Calculations on Ru1 Te2 Th3(021) [C2/m, No. 12] with r2SCAN meta-GGA yield a WF of 3.43 eV.
Calculations on Ba8 H2 O1 Sb4 [I4/mmm, No. 139] with r²SCAN+rVV10 yield a calculated density of 5.25 g/cm3, a decomposition energy (negative if stable) of 6 meV/atom and a crystal binding energy relative to isolated atoms of 3.87 eV atom⁻¹.
Calculations on the (102) surface of In4Sb3Se [I-42m] with r2SCAN meta-GGA (remark: on (102), O next to In, H to Sb) yield a H₂O dissociation barrier starting from the gas-phase molecule at the r2SCAN level of 0.37 eV and an energy of the H₂O dissociation transition state with the r2SCAN functional of 0.37 eV.
With r²SCAN+rVV10, we obtain for a bromine interstitial defect in Mg2 Te3 Zn1 [Cc, No. 9] a binding energy Eb of one inserted Br atom of -0.93 eV, a lattice volume expansion due to a single bromine interstitial of 28.0 Å3 and a Δμ_tot of the cell upon incorporation of a single Br atom of 1 μB.
With r²SCANh, we obtain for α-quartz GeO2 [P3121] a calculated minimum direct band gap of 5.34 eV, a calculated density of 4.27 g/cm3 and a decomposition energy (negative if stable) of 57 meV/atom. Experimentally, it has a band gap of 6.6 eV (hexagonal, quartz type) and a density of 4.2797 g/cm³ (α-quartz type, 299 K, X-ray density).
With r2SCAN meta-GGA, we obtain for Ba1 O6 W2(100) [Cmcm, No. 63] a WF of 3.54 eV.
Calculations on double perovskite Ca₂ScSbO₆ with G0W0@r²SCAN yield a calculated Eg,dir − Eg (G0W0, no excitonic effects) of 0.20 eV.
With r2SCAN meta-GGA, we obtain for a sodium interstitial defect in Al6 Mg1 O10 [Cm, No. 8] a lattice volume expansion due to a single sodium interstitial of 13.4 Å3 and a Δμ_tot of the cell upon incorporation of a single Na atom of 0.00 μB.
With r2SCAN meta-GGA, we obtain for C30 F1 Hf20 V20 [C2/m, No. 12] (spin polarization neglected) a formation energy from the elements of -0.86 eV atom⁻¹.
With r2SCAN meta-GGA, we obtain for W3Al2GeSi3 [C2] an rms group velocity of electrons at the Fermi energy of 3.27 10⁵ m/s, a plasma frequency ωp along a of 2.34 eV, a b-axis plasma energy ħω_p of 2.30 eV and an ωp,c of 3.65 eV.
Calculations on the (130) surface of YHf4N6 [Cmcm] with the study of adsorption in HSE06 (starting from r²SCAN's structures) yield a ΔE_ads(CO) at the HSE06 level of -1.559 eV.
With r2SCAN meta-GGA, we obtain for Fe3P [I-4] a calculated density of 7.27 g/cm3, a decomposition energy (negative if stable) of -25 meV/atom, a crystal binding energy relative to isolated atoms of 4.61 eV atom⁻¹ and a D(EF) of 0.50 per eV per atom. Experimentally, it has a density of 7.132 g/cm³ (X-ray).
With r2SCAN meta-GGA, we obtain for As1 Fe1 Se1 [P2₁/c, No. 14] an atomic volume of 15.8 Å³ per atom.
Calculations on Cu15 Fe1 La16 Sb32 [I-42m, No. 121] with r²SCAN+rVV10 yield a magnetic moment of 0.00 μB/atom.
With r²SCAN+rVV10, we obtain for the (010) surface of AsN9 [P21/c] an E_surf of 0.18 J/m2.
With r2SCAN meta-GGA, we obtain for In3 Li8 [R-3m, No. 166] a shear modulus G of 17 GPa and a modulus of elasticity in tension of 41 GPa.